First-principles data

| Compound | System | Theory | ⁶⁹Ga quadrupole coupling constant [MHz] | Spin density integrated over the atom's Voronoi cell [electrons] |
|---|---|---|---|---|
| GaN | lithium-aluminum pair (Li(Ga)–Al(Ga)), charge 0, spin 1, about C1 symmetry, nucleus: Ga with 4 N at 1.93 to 1.95 Å, 1.95 Å from the atom with the most spin, the higher in isotropic coupling's size of 2 such | PBEsol on HSE06 geometries | 9.63 | -0.001 |